First-principles data

Tl2In3Br3I2 [C2/m]; r2SCAN+SOC (remark: doubtful: it includes the strain energy of another functional's geometry); energy of mixing ΔE_mix (reference states: Tl5Br3I2 and In5Br3I2, both in space group C2/m): 1.010 meV atom⁻¹